Formula & Symmetry & Case & Functional & Remark & Result \\
\hline
tetragonal zinc palladium arsenide ZnPd$_{5}$As & P4/mmm, no. 123 & - & SCAN & - & near-Fermi-level density of states (DOS, window half-width ≈ 0.2 eV) 0.397 states/eV per atom \\
monoclinic lanthanum aluminum nickel oxide La$_{2}$AlNiO$_{6}$ & C2/m, no. 12 & - & HSE06 & - & calculated band gap 2.2 eV \\
triclinic zinc mercury tungsten oxide Zn$_{3}$HgW$_{2}$O$_{8}$ & P1, no. 1 & +1.2% axial strain in the [001] direction & PET-MAD-S 1.6 (machine-learned potential) & - & volume 14 Å^3/atom \\
orthorhombic AlKSeTe & I2$_{1}$2$_{1}$2$_{1}$, no. 24 & +3.6% axial strain in the [010] direction & PBEsol & - & volume 32 Å^3/atom \\
Zr5W & C2/m & - & PET-MAD-S 1.6 (machine-learned potential) & - & volume 22 Å^3/atom \\
orthorhombic intermetallic Pt$_{5}$Pd & Cmmm, no. 65 & - & r²SCAN+D3(BJ) & - & volume 15 Å^3/atom \\
tetragonal InB$_{3}$P$_{2}$Sb$_{2}$ & P-4m2, no. 115 & - & r2SCAN & - & lowest zone-centre optic mode frequency (negative when imaginary) 74.99 cm^-1 \\
orthorhombic intermetallic Ru$_{2}$RhNiAl$_{4}$ & Pmm2, no. 25 & -3% axial strain in the [100] direction & vdW-DF2 & doubtful: the average over energy may be far from the value at the Fermi level itself, and can even change the other way & near-Fermi-level density of states (DOS, window half-width ≈ 0.2 eV) 0.255 states/eV per atom \\
monoclinic intermetallic Ti$_{4}$NbWAl$_{6}$ & C2/m, no. 12 & - & r2SCAN & without LO-TO splitting & top zone-centre optical mode 343 cm^-1 \\
triclinic AuAsSe$_{4}$ & P-1, no. 2 & - & r²SCAN+D3(BJ) & - & volume 29 Å^3/atom \\
chalcopyrite cadmium germanium phosphide & - & -1.5% axial strain in the [001] direction & optB88-vdW & - & energy relative to the unstrained structure 0.827 meV/atom; longitudinal stress in uniaxial tension (+) or compression (−) -0.735 GPa \\
hexagonal intermetallic Mg$_{4}$IrAuSn$_{2}$ & P-6m2, no. 187 & - & PBEsol & - & incompressibility 85 GPa \\